Calculated properties

crystal  system  functional  ²⁷Al nuclear quadrupole coupling constant (NQCC) [MHz]  site spin magnetisation (Voronoi-cell integration) [electrons]
w-aluminium nitride  Ga_Al–Ca_Al, charge 0, spin 1/2, about C1 symmetry, nucleus: Al with 4 N at 1.86 to 1.93 Å, 1.93 Å from the atom with the most spin  DD-PBE0 on HSE06 geometries  9.03  -0.001
alpha-aluminum(III) oxide  Zr_Al–Hf_Al, charge -1, spin 1/2, about C1 symmetry, nucleus: Al with 6 O at 1.74 to 2.06 Å, 3.33 Å from the atom with the most spin, mean of 2 alike  DD-PBE0 on HSE06 geometries  -10.3  0.003